Simulation summary

At the DFT-PBE level, TiTaO4 (space group I-4m2) shows a magnetic moment of 0.13 μB/atom.
According to DFT (LDA), C2MoNb (space group Pmm2, No. 25) (+1% biaxial strain in the (001) plane) has a DOS within ~0.2 eV of EF of 0.619 states/eV per atom, a mean carrier speed at the Fermi energy of 3.754 10⁵ m/s, a strain energy of 4.861 meV per atom and a mean in-plane stress σ∥ (positive = tensile) of 6.948 GPa.
At the PBE+D3(BJ) level, beta-InSe (space group P63/mmc) (+0.8% biaxial strain in the (0001) plane) shows a strain along the (0001) plane normal of -0.543 %.
According to PET-OMat-S (machine-learned potential), BiNa3O4 (space group Cmmm, No. 65) (-1.6% biaxial strain in the (001) plane) (remark: without LO-TO splitting) has a highest phonon wavenumber at q = 0 (without LO–TO splitting) of 539 cm^-1.
At the optB86b-vdW level, B4Cr (space group Immm, No. 71) (+2% biaxial strain in the (010) plane) shows a theoretical Eg of 0.00 eV.
At the HSE06@PBE level, HfS8Zr3 (space group Amm2, No. 38) shows a theoretical Eg of 1.90 eV.
According to r2SCAN+D3(BJ), In2Ga2SSe3 (space group P3m1) (+1% biaxial strain in the (0001) plane) has a lattice constant a of 3.879 Å, a cell length c of 16.27 Å, a D_calc of 4.997 g cm⁻³, a mean distance to the closest neighbouring atom of 2.528 Å, a minimum first-shell distance around Ga of 2.422 Å and a longest Ga–neighbour distance in the first coordination sphere of 2.493 Å.
At the PBE+D3(BJ) level, PtSSe (space group C2/m, No. 12) (-0.8% biaxial strain in the (001) plane) shows a strain energy of 1.550 meV per atom and a mean in-plane stress σ∥ (positive = tensile) of -1.631 GPa.
According to PBE+D3(BJ), Mo2ReS8Ti (space group P3m1, No. 156) (+1% biaxial strain in the (0001) plane) has a lattice constant a of 3.227 Å, a cell length c of 23.57 Å, a D_calc of 5.332 g cm⁻³, a mean distance to the closest neighbouring atom of 2.406 Å, a minimum first-shell distance around Re of 2.385 Å and a longest Re–neighbour distance in the first coordination sphere of 2.396 Å.
At the PBE+D3(BJ) level, Hf2SSe3 (space group P3m1, No. 156) (+1% biaxial strain in the (0001) plane) shows a V/N of 23.9 A^3/atom.
At the DFT (LDA) level, Co2Cu (space group I4/mcm, No. 140) (at 12 GPa) shows a magnetic moment of 1.06 μB/atom.
At the rev-vdW-DF2 level, rock-salt VC (space group Fm-3m) (+1% biaxial strain in the (001) plane) shows a DOS within ~0.2 eV of EF of 0.576 states/eV per atom, a mean carrier speed at the Fermi energy of 4.597 10⁵ m/s, a strain energy of 4.054 meV per atom and a mean in-plane stress σ∥ (positive = tensile) of 7.082 GPa.